Simulation summary

rev-vdW-DF2 predicts that Co(CH3C(CH2)CH3)Cl adsorbed on Al/Co-terminated CoAl(110) (remark: this method missed its lab check) has a formation energy referenced to solid Co and gas-phase CH₄, HCl and H₂ of 1.75 eV.
rev-vdW-DF2 gives MoO(C₂H₅)Cl₃/Mo(110) (remark: this method missed its lab check; some starts fell apart, so it may be short-lived) a formation energy referenced to solid Mo and gas-phase CH₄, HCl, H₂O and H₂ of -4.18 eV.
optB88-vdW//rev-vdW-DF2 gives ring fragment cyclo[C(C(C)(CH₃))CCC(CH)CHCH] adsorbed on the Ru(0001) facet (remark: the same calculation in rev-vdW-DF2 missed its lab check) a formation energy relative to CH₄(g) and H₂(g) of 10.05 eV.
rev-vdW-DF2 gives Ni(tmeda)(CH3)Cl adsorbed on Al/Ni-terminated NiAl(110) (tmeda: tetramethylethylenediamine) (remark: this method missed its lab check; a bond is so stretched that an adsorbate may be little more than its pieces) a formation energy referenced to solid Ni and gas-phase CH₄, NH₃, HCl and H₂ of 5.05 eV.
RPBE predicts that an aluminum vacancy on the (111) face of fcc aluminum (ideal cut) (remark: not checked against measurements) has a ΔEf (bulk reference) of 0.54 eV.
r2SCAN predicts that N occupying the oxygen site in underdense a-InGaZnO₄ (ρ = 5.53 g cm⁻³) (at an O site originally bonded to Zn at 1.96 Å, In at 2.05 Å, In at 2.07 Å, Fermi level at the conduction band minimum, against ½N2 and ½O2) (remark: a learned potential made the glass; not checked against measurements, and a related check on crystals missed; one site in one model; includes a lasting rearrangement of the glass; the holes would rather be in the valence band) has a formation energy at charge +1 of 5.72 eV.
r²SCAN+rVV10//rev-vdW-DF2 gives W(C₂H₄)F₅/W(110) (remark: the same calculation in rev-vdW-DF2 missed its lab check; a bond is so stretched that an adsorbate may be little more than its pieces) a formation energy referenced to solid W and gas-phase CH₄, HF and H₂ of -3.76 eV.
optB88-vdW//rev-vdW-DF2 gives CH₂C(O)CHC(O)CO/Cu(111) (remark: the same calculation in rev-vdW-DF2 missed its lab check) a formation energy relative to CH₄(g), H₂O(g) and H₂(g) of 7.97 eV.
optB88-vdW//rev-vdW-DF2 predicts that acac adsorbed on Ni(111) (acac: acetylacetonate) (remark: the same calculation in rev-vdW-DF2 missed its lab check) has a formation energy relative to CH₄(g), H₂O(g) and H₂(g) of 4.12 eV.
HSE06 (relaxed in HSE06) gives a peroxide O-O dimer (self-trapped holes, defect charge +2) in amorphous In-Zn-O (1:1 In:Zn) (on atoms within a few Å of an O site at the top of the valence band, originally bonded to Zn at 1.95 Å, Zn at 1.97 Å, Zn at 2.00 Å, In at 2.23 Å, Fermi level at the conduction band minimum, against the perfect film) (remark: a learned potential made the glass; not checked against measurements, and a related check on crystals missed; one site in one model) a formation energy at charge +2 of 2.88 eV.
rev-vdW-DF2 predicts that the NH₂ adsorbate on a Mo/Si-terminated (110) slab of tetragonal MoSi₂ (remark: this method missed its lab check) has a formation energy relative to NH₃(g) and H₂(g) of -0.89 eV.
rev-vdW-DF2 gives CH₃CH₂CH₂CH₂ on Al-terminated θ-CuAl₂(001) (remark: this method missed its lab check) a formation energy relative to CH₄(g) and H₂(g) of 1.99 eV.
RPBE//rev-vdW-DF2 predicts that adsorbed Si atom on Al₃Sc(111) with mixed Al–Sc termination (remark: the same calculation in rev-vdW-DF2 missed its lab check) has a formation energy relative to SiH₄(g) and H₂(g) of -0.19 eV.
HSE06 predicts that F interstitial in amorphous Ga-Zn-O (Ga:Zn = 1:2) (at a site where it rests at charge -1 as a fluoride ion, with F bonded to Zn at 2.04 Å, Zn at 2.11 Å, Zn at 2.15 Å, Fermi level at the conduction band minimum, against ½F2) (remark: a learned potential made the glass; not checked against measurements; one site in one model) has a formation energy at charge -1 of -3.55 eV.
HISS gives the O-site N dopant in amorphous InGaZnO (In/Ga/Zn = 2/1/3) (at an O site originally bonded to Zn at 1.88 Å, Zn at 1.92 Å, In at 2.04 Å, Fermi level at the conduction band minimum, against ½N2 and ½O2) (remark: a learned potential made the glass; not checked against measurements, and a related check on crystals missed; one site in one model; includes a lasting rearrangement of the glass) a formation energy at charge +1 of 4.93 eV.
r²SCAN+rVV10//rev-vdW-DF2 predicts that NH₂N on the mixed hafnium/nitrogen-terminated HfN (100) surface (remark: the same calculation in rev-vdW-DF2 missed its lab check) has a formation energy relative to NH₃(g) and H₂(g) of 0.94 eV.
RPBE//rev-vdW-DF2 predicts that cyclo[CCH(O)CH₂CH₂CCHCH₂CH](ads) on Rh(111) (remark: the same calculation in rev-vdW-DF2 missed its lab check) has a formation energy relative to H₂O(g), CH₄(g) and H₂(g) of 10.74 eV.
rev-vdW-DF2 predicts that Ta((CH3)3CNH)(NH) adsorbed on N-terminated ε-TaN(10-11) (remark: this method missed its lab check) has a formation energy referenced to solid Ta and gas-phase CH₄, NH₃ and H₂ of -0.04 eV.
HSE06 (relaxed in HSE06) predicts that a-In-Ga-Zn-O (In:Ga:Zn = 1:3:6) containing an Cl_i defect (at a site where it rests at charge -1 as a chloride ion, with Cl bonded to In at 2.46 Å, Zn at 2.50 Å, Zn at 2.53 Å, Zn at 2.73 Å, Fermi level at the conduction band minimum, against ½Cl2) (remark: a learned potential made the glass; not checked against measurements; one site in one model) has a formation energy at charge -1 of -1.41 eV.
r2SCAN predicts that a near-interface Si vacancy in a pseudomorphic Si₀.₅Ge₀.₅/Si(001) heterostructure (3.4 Å into the Si from interface 1, at a site bonded to 4 Si, Fermi level at the VBM of Si0.5Ge0.5, against Si) (remark: one site in one model; not checked against measurements) has a formation energy of the defect with charge q = +2 of 4.75 eV, a formation energy of the defect with charge q = +1 of 4.30 eV, a formation energy of the defect with charge q = 0 of 3.97 eV and a formation energy of the defect with charge q = -2 of 4.14 eV.
DD-PBE0 gives interstitial O in amorphous In-Zn oxide (In:Zn = 1:3) (at a site where it rests at charge 0 as a peroxide ion, with O bonded to Zn at 2.06 Å, Zn at 2.06 Å, In at 2.40 Å, and O bonded to Zn at 1.96 Å, Zn at 2.16 Å, Zn at 2.24 Å, Fermi level at the conduction band minimum, against ½O2) (remark: a learned potential made the glass; not checked against measurements, and a related check on crystals missed; one site in one model) a formation energy at charge 0 of 0.75 eV.
r²SCAN+rVV10//rev-vdW-DF2 predicts that SiHCl on Si-terminated NbSi₂(101̄2) (remark: the same calculation in rev-vdW-DF2 missed its lab check) has a formation energy relative to SiH₄(g), HCl(g) and H₂(g) of -1.72 eV.
HSE06 (relaxed in HSE06) predicts that a single water molecule incorporated molecularly or as two hydroxyl groups in amorphous indium gallium zinc oxide (In:Ga:Zn = 2:3:1) (at a site beside a void where it rests at charge 0 as two hydroxyls, with O bonded to Zn at 2.03 Å, In at 2.17 Å, In at 2.49 Å, and O bonded to Zn at 2.00 Å, In at 2.18 Å, In at 2.29 Å, Fermi level at the conduction band minimum, against water vapour) (remark: a learned potential made the glass; not checked against measurements, and a related check on crystals missed; without dispersion; one site in one model) has a formation energy at charge 0 of -1.04 eV.
rev-vdW-DF2 predicts that SiCl₂CH₃ on MnP-type RhSi(011), Si-terminated, in the b < a < c axis setting (remark: this method missed its lab check; some starts fell apart, so it may be short-lived) has a reaction energy of formation from gaseous CH₄, SiH₄, HCl and H₂ of -2.60 eV.
r2SCAN gives N on O's site in amorphous Ga-Zn oxide (Ga:Zn = 1:1) (at an O site originally bonded to Ga at 1.83 Å, Ga at 1.84 Å, Zn at 1.98 Å, Fermi level at the conduction band minimum, against ½N2 and ½O2) (remark: a learned potential made the glass; not checked against measurements, and a related check on crystals missed; a single hole may be bound too weakly; one site in one model) a formation energy at charge 0 of 4.43 eV.
RPBE//rev-vdW-DF2 predicts that surface-bound SiH₂Br on silicon-terminated C54-TiSi₂(111) (remark: the same calculation in rev-vdW-DF2 missed its lab check) has a formation energy relative to SiH₄(g), HBr(g) and H₂(g) of -0.76 eV.
RPBE//rev-vdW-DF2 predicts that the PH adsorbate on the mixed molybdenum/nitrogen termination of beta-Mo₂N(001) (remark: the same calculation in rev-vdW-DF2 missed its lab check; the program warned about an electronic state) has a formation energy relative to PH₃(g) and H₂(g) of -1.85 eV.
DD-PBE0 predicts that interstitial O in amorphous In-Ga oxide (In:Ga = 1:5) (at a site where it rests at charge 0 as a peroxide ion, with O bonded to Ga at 1.91 Å, Ga at 2.07 Å, and O bonded to Ga at 1.98 Å, Ga at 2.29 Å, Fermi level at the conduction band minimum, against ½O2) (remark: a learned potential made the glass; not checked against measurements, and a related check on crystals missed; a single hole may be bound too weakly; one site in one model) has a formation energy at charge -1 of -0.16 eV.
optB88-vdW//rev-vdW-DF2 predicts that CH₃C(C)C(C)CH₃ adsorbate on Ru/Si-terminated RuSi(110) in the CsCl structure (remark: the same calculation in rev-vdW-DF2 missed its lab check) has a formation energy relative to CH₄(g) and H₂(g) of 6.21 eV.
RPBE//rev-vdW-DF2 predicts that CH3CH(CH3)NH adsorbed on Si-terminated NiSi2(111) (remark: the same calculation in rev-vdW-DF2 missed its lab check) has a formation energy relative to CH₄(g), NH₃(g) and H₂(g) of 2.16 eV.
rev-vdW-DF2 gives CH₂CH₂OH/Pt(111) (remark: this method missed its lab check) a formation energy relative to CH₄(g), H₂O(g) and H₂(g) of 1.33 eV.
rev-vdW-DF2 predicts that SiH₂Cl on the mixed cobalt/silicon-terminated CoSi₂ (110) surface (remark: this method missed its lab check) has a formation energy relative to SiH₄(g), HCl(g) and H₂(g) of -1.85 eV.